Simulation summary

When BaSrScNbO₆ in R3 is calculated with hybrid DFT (HSE06), the formation energy is -3.29 eV/atom. We ran DFT (PBEsol) on CdLaCuAsP in Cm and found that its mean atomic volume is 21.4 Å³/atom. When AgFe2SbTe4 in Aem2 (-2.4% biaxial strain in the (001) plane) is calculated with hybrid DFT (HSE06), the highest spin magnetic moment among all atomic sites is 3.327 μB. When PtPd₂Zn₆ in C2/m (-1.5% biaxial strain parallel to (001)) is calculated with HISS, the mean atomic volume is 14.1 Å³/atom. We ran PET-MAD-S 1.6 (machine-learned potential) on CuNiAl₁₂ in R-3 and found that its mean atomic volume is 14.9 Å³/atom. We ran DFT (r2SCAN) on Rb2VSeCl5 in I4mm and found that its median optical transition energy E_med is 3.917 eV. We ran PET-OMat-S (machine-learned potential) on La₆CoSn₂ in P-62m (remark: without LO-TO splitting) and found that its top zone-centre optical mode is 122 1/cm. We ran HISS on SrRh₂SiGe in I4mm and found that its mean atomic volume is 18.2 Å³/atom. We ran PET-OMat-S (machine-learned potential) on Mg₂CoAs₂O₈ in P-1 and found that its incompressibility is 69 GPa. We ran DFT (PBEsol) on a sheet of WMoS3Se (+2% uniaxial strain in its plane, at right angles to a shortest lattice vector) (remark: doubtful) and found that its hole effective mass m_h* harmonically averaged over directions is 0.491 m₀. We ran DFT (PBEsol) on La₈Zn₆AlTl in Fmm2 and found that its formation energy is -0.23 eV/atom. When CuSnSb in P3m1 is calculated with DFT (PBEsol), the formation energy is 0.05 eV/atom. When BeCd₂SSe₂ in Imm2 is calculated with DFT (r2SCAN), the transverse wave speed c_T in a polycrystalline solid is 2.081 km/s and the θ_D from elastic constants is 243.4 K. We ran r²SCAN+D3(BJ) on SiCAs₂ in Pmn2₁ and found that its mass density is 4.661 g/cc, its avg. NN distance r_NN is 1.973 Å, its lattice parameter a is 3.462 Å, its lattice constant b is 5.764 Å and its c is 6.783 Å. We ran hybrid DFT (HSE06) on GeSSe in P63mc and found that its m_e* is 0.28 m₀. When LaIrPd in Imma (+1.5% biaxial strain in the (001) plane) is calculated with DFT (PBEsol), the mean atomic volume is 19.0 Å³/atom.